Computed values

trigonal In7Sn2 [No. 162] by MACE-MPA-0 (machine-learned potential) -> lowest optical phonon at the zone centre (negative if imaginary) 18.44 cm⁻¹
hexagonal MnNiSn [No. 194] by GGA-PBEsol -> elastic constant C44 40.13 GPa, Poisson's ratio (Hill average) 0.335, longitudinal speed of sound in a polycrystal 4.654 km/s, transverse speed of sound in a polycrystal 2.319 km/s, elastic Debye temperature 318.8 K